Computed values

## LaAu2In in P63/mmc, (10-10) surface, 12.5 Å film
r2SCAN+D4+SOC results
density of states N(E) averaged over approximately E<sub>F</sub> ± 0.2 eV: 0.597 states/eV per atom

## zirconium ruthenium palladium silicide (Zr<sub>2</sub>Ru<sub>3</sub>PdSi<sub>3</sub>) in No. 38, (010) facet, 21.7 Å film
HSE06 results
density of states N(E) averaged over approximately E<sub>F</sub> ± 0.2 eV: 0.387 states/eV per atom

## Y3IrPd2Al3 in P-62m, (10-10) surface, 18.1 Å film
PBEsol results
density of states N(E) averaged over approximately E<sub>F</sub> ± 0.2 eV: 0.686 states/eV per atom

## WIr<sub>2</sub>Ga intermetallic in No. 123, (110) facet, 4.0 Å film
HSE06 results
density of states N(E) averaged over approximately E<sub>F</sub> ± 0.2 eV: 0.702 states/eV per atom

## AgCu<sub>4</sub>Zn<sub>5</sub> intermetallic in No. 123
r2SCAN+SOC results
density of states N(E) averaged over approximately E<sub>F</sub> ± 0.2 eV: 0.247 states/eV per atom

## LaScAgGa intermetallic in No. 216, (110) facet, 10.1 Å film
PBEsol results
density of states N(E) averaged over approximately E<sub>F</sub> ± 0.2 eV: 1.025 states/eV per atom

## barium gold germanide (BaAuGe<sub>2</sub>) in No. 63
TM results
density of states N(E) averaged over approximately E<sub>F</sub> ± 0.2 eV: 0.433 states/eV per atom

## yttrium copper oxide (Y<sub>2</sub>Cu<sub>2</sub>O<sub>5</sub>) in No. 12
LDA results
density of states N(E) averaged over approximately E<sub>F</sub> ± 0.2 eV: 0.298 states/eV per atom

## WPd<sub>4</sub> intermetallic, (001) slab, about 8 Å thick, with Pt for the outermost Pd
LDA results
density of states N(E) averaged over approximately E<sub>F</sub> ± 0.2 eV: 0.856 states/eV per atom

## Mg3Y2Au4 in P-3m1, (10-10) surface, 8.2 Å film
HSE06 results
remark: doubtful
density of states N(E) averaged over approximately E<sub>F</sub> ± 0.2 eV: 0.478 states/eV per atom

## calcium indium arsenide (CaInAs) in No. 129, (110) facet, 11.7 Å film
LDA results
density of states N(E) averaged over approximately E<sub>F</sub> ± 0.2 eV: 0.272 states/eV per atom

## TaMo<sub>8</sub> intermetallic in No. 139, (110) facet, 13.3 Å film
PBEsol results
density of states N(E) averaged over approximately E<sub>F</sub> ± 0.2 eV: 0.764 states/eV per atom

## NbRuNiAl intermetallic in No. 119, (100) facet, 8.0 Å film
r2SCAN+rVV10 results
density of states N(E) averaged over approximately E<sub>F</sub> ± 0.2 eV: 0.772 states/eV per atom

## FeCoPt in Imm2, (100) surface, 3.9 Å film
r2SCAN results
density of states N(E) averaged over approximately E<sub>F</sub> ± 0.2 eV: 0.960 states/eV per atom
spin polarization around the Fermi energy: -71.78 %
largest local spin magnetic moment μ<sub>spin</sub>: 3.182 μB

## FePt intermetallic in No. 12, (100) facet, 4.3 Å film
PBEsol results
density of states N(E) averaged over approximately E<sub>F</sub> ± 0.2 eV: 0.960 states/eV per atom
spin polarization around the Fermi energy: -54.05 %
largest local spin magnetic moment μ<sub>spin</sub>: 2.966 μB

## HfVGa intermetallic in No. 129, (100) facet, 3.7 Å film
r2SCAN results
density of states N(E) averaged over approximately E<sub>F</sub> ± 0.2 eV: 1.231 states/eV per atom